niobium(IV) carbide [I4/mmm], tantalum replacing niobium (Ta_Nb), biaxial ε∥ = -0.8% on (001), doping level 1/16
functional: PBEsol
substitution energy: -0.09 eV

Ga3Al2As3Sb2 [I-4m2]
functional: SevenNet-0 (machine-learned potential)
bulk modulus: 50 GPa

Zn2SeTe [P-4m2]
functional: PBE+D4
theoretical band gap: 0.98 eV
lab value: ZnSe0.5Te0.5 (alloy, F-43m): band gap 2.3 eV

scheelite strontium tungsten oxide, neutral oxygen vacancy defect (Vac_O), 24-site supercell
functional: PBEsol
theoretical widest gap near the Fermi level: 2.484 eV
theoretical gap between filled and empty levels: 1.726 eV

InAs, (110) film, about 9 Å thick, with P for the outermost As
functional: r²SCAN+D4
electron affinity: 4.09 eV

yttrium monoaluminate [R32], hafnium replacing yttrium (Hf_Y), substituted fraction x = 1/8
functional: r²SCAN
lattice constant a: 5.332 Å
lattice constant c: 13.70 Å
mean distance from the doped site to its 6 nearest neighbours: 2.139 Å
change in volume per atom: -1.033 %

rock-salt cadmium(II) sulfide [Fm-3m]
functional: HSE06@PBE
theoretical widest gap near the Fermi level: 1.115 eV
theoretical gap between filled and empty levels: 1.115 eV
lab value: CdS (phase not stated): band gap 2.3 eV (Pt-loaded photocatalyst)

TiOCl [Pmmn], sheet, 1 layer
functional: PBE+D3(BJ)
mean distance to the nearest neighbour: 2.133 Å
height between the outermost atoms: 5.020 Å
lattice constant a: 3.214 Å
lattice constant b: 3.987 Å